1. Ca₂Zn₃ (100) surface in No. 71, 6.6-Å-thick slab: BEEF-vdW work function Φ 3.21 eV
2. MgRh₄Se₈ (001) surface in No. 216, 10.4-Å-thick slab: HSE N(E) within ~0.2 eV of E_F 0.424 states/eV per atom